compound; symmetry; system; method; remark; result; observed
rhombohedral V₅Al₂C₃; R-3m; neutral Va_V (site 3 of 3), 40-site supercell; HSE; -; density of states within about 0.4 eV of the Fermi energy 0.328 states/eV per atom; -
orthorhombic RbAu₂PSe₄; I222; -; PET-OMAD-S (machine-learned potential); -; "Hill shear modulus 5.01 GPa; Young's modulus (Voigt–Reuss–Hill average) 13.79 GPa; VRH Poisson's ratio 0.377; polycrystalline longitudinal sound velocity 2.026 km s⁻¹; transverse sound velocity vt of the polycrystalline aggregate 0.901 km s⁻¹; elastic-constant Debye temperature TD 99.94 K"; -
tetragonal Ta₂Mn; I4/mmm; (001)-oriented surface, 4.8 Å thin film; HSE; -; theoretical band gap 0.0 eV; -
TiIn3; I4/mmm; -; HSE; -; "density of states within about 0.2 eV of the Fermi energy 0.378 states/eV per atom; mean carrier speed at the Fermi energy 6.136 10⁵ m/s"; -
orthorhombic TaPtGe; Pnma; -; optPBE-vdW; doubtful: it includes the strain energy of another functional's geometry; ΔHf -0.3 eV atom⁻¹; -
triclinic Sc₇BiTe₂Se₂; P1; pair in the middle configuration; vdW-DF3-opt1; doubtful: it includes the strain energy of another functional's geometry; pair interaction energy (negative = attractive) -1.641 eV; -
rhombohedral FrPbF₃; R3c; In_Pb, site fraction 1/6; r²SCAN; -; "theoretical largest gap near EF 2.227 eV; theoretical energy gap between occupied and unoccupied states 0.393 eV"; -
monoclinic La₃NPSb; P2₁/m; (001)-oriented surface, 9.2 Å thin film; r²SCAN; -; electron affinity (EA) 2.5 eV; -
La5IrGa2; Pbam; (010) surface, 18.1 Å film; SOGGA; -; density of states within about 0.2 eV of the Fermi energy 1.131 states/eV per atom; -
orthorhombic FeAl₃Si₂; Pbcn; -; BLYP; doubtful: the average over energy may be far from the value at the Fermi level itself, and can even change the other way; density of states within about 0.4 eV of the Fermi energy 0.257 states/eV per atom; -
rhombohedral PbSnSe₂; R-3m; (11-20)-oriented surface, 8.5 Å thin film; HISS; -; theoretical direct gap Eg,dir 1.505 eV; -
orthorhombic Cr₂NiB₂; Immm; -; r²SCAN; -; density of states within about 0.2 eV of the Fermi energy 0.527 states/eV per atom; -
rhombohedral Sn₃TeSe₈; R-3m; 2D slab, 1L; r²SCAN; doubtful: it includes the strain energy of another functional's geometry; ΔHf -0.3 eV atom⁻¹; -
monoclinic BaSrMg₄Ti₄O₁₄; Cm; -; AM05; doubtful: it includes the strain energy of another functional's geometry; mixing enthalpy with respect to Cm SrMg₂Ti₂O₇ and Cm BaMg₂Ti₂O₇ 1.251 meV per atom; -
monoclinic CaPdRhGeP; C2; -; MACE-MPA-0 (machine-learned potential); -; volume 17 Å³/atom; -
trigonal La₃Pt₂NiIn₃; P31m; -; r²SCAN; -; "lattice parameter along the a axis 7.688 Å; c 4.124 Å"; -
MoSi2-type Au₂Al; -; Mn_Al, site fraction 1/9; GGA-PBEsol; -; "lattice parameter along the a axis 3.312 Å; c 8.815 Å; average of the 14 shortest interatomic distances from the doping site 2.927 Å; relative change in volume per atom -0.090 %"; -
rhombohedral AgGaTe₂; R3m; (11-20)-oriented surface, 11.1 Å thin film; GGA-PBEsol; -; ionization potential (IP) 4.8 eV; -
tetragonal HfIr₅Al₄; P4/mmm; -; GGA-PBEsol; -; "elastic stiffness c33 405.4 GPa; elastic stiffness c44 120.6 GPa; VRH Poisson's ratio 0.282; polycrystalline longitudinal sound velocity 5.269 km s⁻¹; transverse sound velocity vt of the polycrystalline aggregate 2.902 km s⁻¹; elastic-constant Debye temperature TD 399.0 K"; -
hexagonal ZrPd₂Sb; P6₃/mmc; Ge_Sb, site fraction 1/8; r²SCAN; -; "lattice parameter along the a axis 4.428 Å; c 8.719 Å; average of the 6 shortest interatomic distances from the doping site 2.562 Å; relative change in volume per atom -1.005 %"; -
α-PbO2-type SnO₂; Pbcn; (110)-oriented surface, 7.3 Å thin film; BEEF-vdW; -; ionization potential (IP) 7.6 eV; SnO2 (P42/mnm): ionisation energy 8.6 eV
ilmenite-type MgGeO3; R-3; P substituting for O, 1 in 24; LDA; -; "M_tot per cell 1 Bohr magnetons; maximum atom-resolved spin moment 0.581 Bohr magnetons"; -
PtCu2Al2; P3m1; (11-20) surface, 6.1 Å film; r²SCAN; -; surface formation energy 1.4 J/m²; -
RuWO5; Amm2; N substituting for O (next to 1 Ru and 2 W), under -0.75% of biaxial strain in the (100) plane (on the ordered crystal's own axes), 20% N; HSEsol; -; density of states within about 0.4 eV of the Fermi energy 0.144 states/eV per atom; -
orthorhombic Sc₆Ru₃Ir₂; Immm; -; GGA-PBEsol; -; "polycrystalline longitudinal sound velocity 4.947 km s⁻¹; transverse sound velocity vt of the polycrystalline aggregate 2.449 km s⁻¹; elastic-constant Debye temperature TD 316.6 K"; -
monoclinic CsRbAuP; P2₁/m; Se_P, site fraction 1/8; r²SCAN; -; "theoretical largest gap near EF 0.910 eV; theoretical energy gap between occupied and unoccupied states 0.000 eV"; -
BaPtAuBi2; P21/m; -; PET-OMAD-S (machine-learned potential); -; volume 27 Å³/atom; -
tetragonal GaAl₂N₃; I-4m2; (100)-oriented surface, 9.4 Å thin film; GGA-PBEsol; -; surface formation energy 2.3 J/m²; -
tetragonal HfZr₂NbN₄; P4/mmm; (110)-oriented surface, 11.2 Å thin film; SG4; -; density of states within about 0.2 eV of the Fermi energy 0.338 states/eV per atom; -
tetragonal ZrW₂CrN₂; P4mm; -; r²SCAN; doubtful; density of states within about 0.4 eV of the Fermi energy 0.323 states/eV per atom; -
tetragonal Y₆Cu₂Zn₃Ag; I4mm; -; r²SCAN+D3(BJ); -; density of states within about 0.4 eV of the Fermi energy 0.713 states/eV per atom; -
tetragonal Ca₃Mg₄La; P4/mmm; neutral La_Mg (next to 4 Ca and 4 La), 32-site supercell; HSE; -; density of states within about 0.4 eV of the Fermi energy 0.750 states/eV per atom; -